At the r2SCAN+rVV10 on r2SCAN geometries level, the recoil ejection of OH from the surface of hydroxylated monoclinic HfO2(-111), with 2.3 terminal OH, 2.3 bridging OH and 2.3 H2O per nm² (kick along the outward normal to the group OH as a whole, which has 1 O-Hf bond to the surface and whose O lies 0.56 Å below the highest atom, 1.31 nm² cell at 0 K) (remark: not checked against measurements) shows a frozen-atom removal energy (to take neutral OH far away with every atom frozen) of 6.13 eV.